{"formula": "nickel cadmium antimonide (NiCdSb4)", "sg": "P21/c", "xc": "WC", "density of states within about 0.4 eV of the Fermi level [states/eV per atom]": 0.522}
{"formula": "silver lead oxide (Ag5Pb2O6)", "sg": "P-31m", "case": "neutral antisite Ag on the Pb sublattice, 26-atom cell", "xc": "DFT (PBE)", "density of states within about 0.4 eV of the Fermi level [states/eV per atom]": 0.228}
{"formula": "niobium lead sulfide (NbPbS2)", "sg": "P63/mmc", "xc": "PW91", "density of states within about 0.4 eV of the Fermi level [states/eV per atom]": 0.328}
{"formula": "intermetallic AgCuSn", "sg": "I4/mmm", "case": "Au atom occupying a Cu lattice site, 25% Au", "xc": "WC", "density of states within about 0.4 eV of the Fermi level [states/eV per atom]": 0.334}
{"formula": "titanium niobium vanadium oxide (Ti2NbVO8)", "sg": "Immm", "xc": "DFT (PBEsol)", "density of states within about 0.4 eV of the Fermi level [states/eV per atom]": 0.357, "spin polarisation near the Fermi level [%]": 76.83, "largest spin moment on one atom [μB]": 1.494}
{"formula": "titanium vanadium oxide (TiVO4)", "sg": "Pmn21", "xc": "AM05", "density of states within about 0.4 eV of the Fermi level [states/eV per atom]": 0.353, "spin polarisation near the Fermi level [%]": 86.00, "largest spin moment on one atom [μB]": 0.994}
{"formula": "WTaS2Se2", "sg": "P3m1", "case": "neutral antisite Ta on the W sublattice, 24-atom cell", "xc": "PBE+D3(BJ)", "density of states within about 0.4 eV of the Fermi level [states/eV per atom]": 0.474}
{"formula": "bcc Cr", "case": "substitutional Fe atom, 1 in 32", "xc": "SCAN", "density of states within about 0.4 eV of the Fermi level [states/eV per atom]": 0.685, "spin polarisation near the Fermi level [%]": 5.91, "net spin moment of the cell [μB]": 2.822, "largest spin moment on one atom [μB]": 2.412}
{"formula": "CdGeBi2", "sg": "P-4m2", "xc": "SCAN", "density of states within about 0.4 eV of the Fermi level [states/eV per atom]": 0.441}
{"formula": "Zr3CN2", "sg": "P-1", "xc": "DFT (PBE)", "density of states within about 0.4 eV of the Fermi level [states/eV per atom]": 0.287}
{"formula": "intermetallic Co2PtNi9", "sg": "P4/mmm", "case": "Cu atom occupying a Ni lattice site (site 4 of 4), 11.1% Cu", "xc": "LAK", "density of states within about 0.4 eV of the Fermi level [states/eV per atom]": 0.896, "spin polarisation near the Fermi level [%]": -68.68, "net spin moment of the cell [μB]": 10.6, "largest spin moment on one atom [μB]": 2.117}
{"formula": "molybdenum manganese silicide (MoMn2Si)", "sg": "Fm-3m", "case": "neutral antisite Mn on the Si sublattice, 32-atom cell", "xc": "DFT (PBEsol)", "density of states within about 0.4 eV of the Fermi level [states/eV per atom]": 0.593, "spin polarisation near the Fermi level [%]": 9.00, "net spin moment of the cell [μB]": 1.161, "largest spin moment on one atom [μB]": 1.313}
{"formula": "intermetallic YCoGa5", "sg": "P4/mmm", "xc": "r2SCAN+rVV10", "density of states within about 0.4 eV of the Fermi level [states/eV per atom]": 0.287}
{"formula": "RuCu2Al6", "sg": "P-3m1", "case": "neutral Cu vacancy, 36-atom cell", "xc": "DFT (PBE)", "density of states within about 0.4 eV of the Fermi level [states/eV per atom]": 0.374}
{"formula": "CdAgZn2", "sg": "Fm-3m", "xc": "DFT (PBE)", "density of states within about 0.4 eV of the Fermi level [states/eV per atom]": 0.196}
{"formula": "Heusler Pd2LiGe", "sg": "Fm-3m", "case": "Co atom occupying a Pd lattice site, 1 in 16", "xc": "r2SCAN meta-GGA", "density of states within about 0.4 eV of the Fermi level [states/eV per atom]": 0.393, "spin polarisation near the Fermi level [%]": 0.29, "net spin moment of the cell [μB]": 2.222, "largest spin moment on one atom [μB]": 1.692}
{"formula": "MoGeSi", "sg": "I4mm", "xc": "DFT-LDA", "density of states within about 0.4 eV of the Fermi level [states/eV per atom]": 0.183}
{"formula": "NaCl-type YSb", "case": "neutral interstitial Sb, 32-atom cell", "xc": "DFT (PBE)", "density of states within about 0.4 eV of the Fermi level [states/eV per atom]": 0.317}
{"formula": "NbWS2Se2", "sg": "P3m1", "case": "N atom occupying a Se lattice site (next to 3 Nb), 1 in 8", "xc": "GFN1-xTB (tight binding)", "density of states within about 0.4 eV of the Fermi level [states/eV per atom]": 0.496}
{"formula": "Ge2SiC", "sg": "P-4m2", "case": "Al substituting for Ge, 1 in 16", "xc": "GFN1-xTB (tight binding)", "density of states within about 0.4 eV of the Fermi level [states/eV per atom]": 0.172}
{"formula": "zirconium nitride (Zr2N)", "sg": "P42/mnm", "case": "Nb atom occupying a Zr lattice site, 25% Nb", "xc": "MS2", "density of states within about 0.4 eV of the Fermi level [states/eV per atom]": 0.464}
{"formula": "niobium tungsten molybdenum silicide (NbWMoSi6)", "sg": "I4mm", "case": "neutral Si vacancy defect (next to 4 Mo, 5 Si and 1 W), 36-atom cell", "xc": "DFT (PBE)", "density of states within about 0.4 eV of the Fermi level [states/eV per atom]": 0.344}
{"formula": "MoTaSe2Te2", "sg": "P-6m2", "case": "neutral antisite Mo on the Te sublattice, 24-atom cell", "xc": "vdW-DF-C09", "density of states within about 0.4 eV of the Fermi level [states/eV per atom]": 0.328}
{"formula": "CsCl-type AlCo", "case": "neutral H in an interstitial position, 32-atom cell", "xc": "DFT (PBE)", "remark": "doubtful", "density of states within about 0.4 eV of the Fermi level [states/eV per atom]": 0.468, "spin polarisation near the Fermi level [%]": 3.17}